Computed values

| Compound | Space group | System | Method | Result |
|---|---|---|---|---|
| cesium sodium scandium chloride double perovskite | - | biaxial ε$_{∥}$ = -1%, (001) plane | mBEEF | energy relative to the unstrained structure 1.328 meV per atom; direction-averaged in-plane stress σ$_{ip}$ (positive for tension) -0.513 GPa |
| Sc2CrPd9 | P4/mmm | - | DFT (PBEsol) | magnetic moment per atom 0.2 Bohr magnetons per atom |